Calculated properties

At the r²SCAN ΔSCF on r²SCAN+rVV10 geometries level, a surface Ru atom (bonded to 9 Ru, and to W of the adsorbate; 1.3 Å below the adsorbate-free surface's top heavy atom) beside reacted WCl6 (split into Cl4W (on O and Ru) and 2 × Cl (on Ru)) on Ru(0001), with a quarter layer of O in hcp hollows (2×2) (coverage 0.99 per nm²) (remark: its lab check passed, but had no case like this; other products may be lower) shows a Ru 3d5/2 BE (vs. E$_{F}$, one-point calibration to experiment) of 279.82 eV, a Ru 3d5/2 CLS relative to the substrate component of -0.17 eV, an initial-state contribution to the substrate-referenced ruthenium 3d5/2 binding-energy shift of -0.21 eV and a Ru 3d5/2 final-state shift vs. the substrate line of 0.04 eV.